Computed values

Calculations on Mn5CoNi (R3m) (+2% biaxial strain in the (0001) plane, other dimensions held) with DFT (r2SCAN) yield a ⟨d$_{NN}$⟩ of 2.439 angstrom, a smallest first-neighbour distance of cobalt of 2.418 angstrom and a distance from Co to its farthest first-shell neighbor of 2.505 angstrom.

With DFT (r2SCAN), we obtain for orthorhombic LaSc$_{2}$Si$_{4}$ (Immm) (-1.5% biaxial strain in the (001) plane, other dimensions held) a ⟨d$_{NN}$⟩ of 2.571 angstrom, a smallest first-neighbour distance of scandium of 2.718 angstrom and a distance from Sc to its farthest first-shell neighbor of 2.849 angstrom.

Calculations on rhombohedral C$_{4}$Si (R3m) (+2.4% uniaxial strain along [0001], other dimensions held) with DFT (r2SCAN) yield a ⟨d$_{NN}$⟩ of 1.627 angstrom, a smallest first-neighbour distance of silicon of 1.770 angstrom and a distance from Si to its farthest first-shell neighbor of 1.945 angstrom.

Calculations on monoclinic HgClI (P2$_{1}$/m) (on the lattice of CdClI) with rev-vdW-DF2 yield a ⟨d$_{NN}$⟩ of 2.709 angstrom and an average Hg-site bond length (6 nearest neighbors) of 2.882 angstrom.

With DFT-PBEsol, we obtain for tetragonal TaMnIr$_{2}$ (P4/mmm) (spins 120° spiral) a ⟨d$_{NN}$⟩ of 2.701 angstrom.

With DFT (r2SCAN), we obtain for Nb16CuPt (Cmmm) (+2.4% biaxial strain in the (010) plane, other dimensions held) a ⟨d$_{NN}$⟩ of 2.820 angstrom, a smallest first-neighbour distance of platinum of 2.851 angstrom and a distance from Pt to its farthest first-shell neighbor of 2.872 angstrom.

Calculations on tetragonal HfTiMoPd (P4mm) (+3.6% biaxial strain in the (001) plane, other dimensions held) with DFT (r2SCAN) yield a ⟨d$_{NN}$⟩ of 2.827 angstrom, a smallest first-neighbour distance of hafnium of 2.890 angstrom and a distance from Hf to its farthest first-shell neighbor of 3.366 angstrom.

Calculations on monoclinic Ge$_{5}$Si$_{4}$C$_{3}$ (Pm) (+1.8% shear strain between [001] and [010]) with DFT (r2SCAN) yield a ⟨d$_{NN}$⟩ of 1.990 angstrom, a smallest first-neighbour distance of carbon of 1.588 angstrom and a distance from C to its farthest first-shell neighbor of 2.109 angstrom.

With DFT (r2SCAN), we obtain for orthorhombic MgSc$_{3}$C (Cmmm) (on the lattice of MgSc3O) a ⟨d$_{NN}$⟩ of 2.407 angstrom and an average C-site bond length (6 nearest neighbors) of 2.243 angstrom.

With DFT (r2SCAN), we obtain for tetragonal In$_{2}$GaPBi$_{2}$ (I$\bar{4}$m2) (+3.6% shear strain between [001] and [110]) a ⟨d$_{NN}$⟩ of 2.671 angstrom, a smallest first-neighbour distance of indium of 2.621 angstrom and a distance from In to its farthest first-shell neighbor of 2.890 angstrom.

Calculations on trigonal Fe$_{5}$Sn (P$\bar{3}$m1) (-4.5% biaxial strain in the (0001) plane, other dimensions held) with DFT-PBEsol yield a ⟨d$_{NN}$⟩ of 2.381 angstrom, a smallest first-neighbour distance of iron of 2.347 angstrom and a distance from Fe to its farthest first-shell neighbor of 2.838 angstrom.

With DFT-PBEsol, we obtain for monoclinic FeAg$_{2}$CuO$_{4}$ (P2/m) (+2.25% shear strain between [010] and [001]) a ⟨d$_{NN}$⟩ of 1.938 angstrom, a smallest first-neighbour distance of oxygen of 1.868 angstrom and a distance from O to its farthest first-shell neighbor of 2.143 angstrom.

With DFT-PBEsol, we obtain for tetragonal FeSc$_{2}$Si$_{2}$ (P4/mbm) (on the lattice of FeTi2Si2) a ⟨d$_{NN}$⟩ of 2.384 angstrom and an average Sc-site bond length (15 nearest neighbors) of 2.846 angstrom.

With DFT (r2SCAN), we obtain for cubic Sc$_{6}$LuGaO (F$\bar{4}$3m) (on the lattice of Y6LuGaO) a ⟨d$_{NN}$⟩ of 2.568 angstrom and an average distance from the Sc site to its first coordination shell of 2.310 angstrom.

With DFT (r2SCAN), we obtain for tetragonal ZrNi$_{2}$Cu (I4/mmm) (on the lattice of ZrPd2Cu) a ⟨d$_{NN}$⟩ of 2.793 angstrom and an average Ni-site bond length (12 nearest neighbors) of 2.801 angstrom.

Calculations on SrPb3Zr2S4Te4 (Amm2) (on the lattice of Ba3SrZr2S4Te4) with DFT-PBEsol yield a ⟨d$_{NN}$⟩ of 2.784 angstrom and an average Pb-site bond length (9 nearest neighbors) of 3.481 angstrom.

With hybrid DFT (HSE06), we obtain for orthorhombic Pb$_{2}$SnS$_{3}$ (Pmmn) (+1% biaxial strain in the (001) plane, other dimensions held) a ⟨d$_{NN}$⟩ of 2.700 angstrom, a smallest first-neighbour distance of lead of 2.764 angstrom and a distance from Pb to its farthest first-shell neighbor of 3.365 angstrom.

Calculations on orthorhombic FeNi$_{7}$B$_{4}$ (Cmm2) (+4.5% shear strain between [001] and [010]) with DFT-PBEsol yield a ⟨d$_{NN}$⟩ of 2.097 angstrom, a smallest first-neighbour distance of nickel of 2.086 angstrom and a distance from Ni to its farthest first-shell neighbor of 2.710 angstrom.

Calculations on CrZrN2 (C2/m) (spins up-up-down) with DFT-PBEsol yield a ⟨d$_{NN}$⟩ of 2.079 angstrom.

Calculations on monoclinic ordered ZrS$_{1.25}$Te$_{0.75}$ (Pm) (on the lattice of Pt4S5Te3) with r2SCAN+D3(BJ) (remark: doubtful: a control may not isolate what it is meant to, or may not be quite as described) yield a ⟨d$_{NN}$⟩ of 2.557 angstrom and an average Zr-site bond length (6 nearest neighbors) of 2.630 angstrom.

Calculations on Ge5Si8C (R3m) (-3% biaxial strain in the (0001) plane, other dimensions held) with DFT (r2SCAN) yield a ⟨d$_{NN}$⟩ of 2.252 angstrom, a smallest first-neighbour distance of silicon of 2.199 angstrom and a distance from Si to its farthest first-shell neighbor of 2.367 angstrom.

With DFT (r2SCAN), we obtain for hexagonal V$_{2}$CO (P6$_{3}$/mmc) (+2.4% shear strain between [0001] and [1-100]) a ⟨d$_{NN}$⟩ of 2.031 angstrom, a smallest first-neighbour distance of vanadium of 1.986 angstrom and a distance from V to its farthest first-shell neighbor of 2.251 angstrom.

With hybrid DFT (HSE06), we obtain for K2SnAs2 (Ibam) (+1.6% uniaxial strain along [010], other dimensions held) a ⟨d$_{NN}$⟩ of 2.953 angstrom, a smallest first-neighbour distance of potassium of 3.433 angstrom and a distance from K to its farthest first-shell neighbor of 4.174 angstrom.

Calculations on monoclinic PbHgTe$_{2}$ (C2/m) (-2.4% biaxial strain in the (010) plane, other dimensions held) with DFT (r2SCAN) yield a ⟨d$_{NN}$⟩ of 2.976 angstrom, a smallest first-neighbour distance of tellurium of 2.922 angstrom and a distance from Te to its farthest first-shell neighbor of 3.221 angstrom.

Calculations on orthorhombic ordered In$_{2}$Se$_{0.5}$S$_{0.5}$ (Amm2) (+1.5% biaxial strain in the (001) plane, other dimensions held) with DFT (r2SCAN) yield a ⟨d$_{NN}$⟩ of 2.841 angstrom, a smallest first-neighbour distance of indium of 2.807 angstrom and a distance from In to its farthest first-shell neighbor of 3.225 angstrom.

Calculations on tetragonal CdSnZn$_{2}$Te$_{4}$ (I$\bar{4}$) (+1.5% biaxial strain in the (001) plane, other dimensions held) with hybrid DFT (HSE06) yield a ⟨d$_{NN}$⟩ of 2.774 angstrom, a smallest first-neighbour distance of cadmium of 2.901 angstrom and a distance from Cd to its farthest first-shell neighbor of 2.901 angstrom.

Calculations on tetragonal NbGeO$_{4}$ (I$\bar{4}$) (on the lattice of VGeO4) with DFT (r2SCAN) yield a ⟨d$_{NN}$⟩ of 1.806 angstrom.

Calculations on orthorhombic MnFe$_{14}$Co (Cmmm) (+1% uniaxial strain along [100], other dimensions held) with DFT-PBEsol yield a ⟨d$_{NN}$⟩ of 2.417 angstrom, a smallest first-neighbour distance of manganese of 2.411 angstrom and a distance from Mn to its farthest first-shell neighbor of 2.423 angstrom.

Calculations on HfZrVSe6 (R3) (on the lattice of HfZrTaSe6) with r2SCAN+D3(BJ) yield a ⟨d$_{NN}$⟩ of 2.580 angstrom and an average V-site bond length (6 nearest neighbors) of 2.557 angstrom.

With HSE06+D3, we obtain for alpha-WCl$_{6}$ (+6.75% shear strain between [1-100] and [11-20]) a ⟨d$_{NN}$⟩ of 2.279 angstrom, a smallest first-neighbour distance of chlorine of 2.278 angstrom and a distance from Cl to its farthest first-shell neighbor of 2.281 angstrom.

Calculations on rhombohedral Pt$_{3}$Pd$_{4}$ (R3) (on the lattice of Pt3Ni4) with DFT (r2SCAN) yield a ⟨d$_{NN}$⟩ of 2.612 angstrom and an average Pd-site bond length (12 nearest neighbors) of 2.629 angstrom.

With DFT (r2SCAN), we obtain for tetragonal MgSc$_{2}$Ge$_{2}$ (P4/mbm) (+0.75% shear strain between [001] and [110]) a ⟨d$_{NN}$⟩ of 2.651 angstrom, a smallest first-neighbour distance of magnesium of 2.752 angstrom and a distance from Mg to its farthest first-shell neighbor of 2.752 angstrom.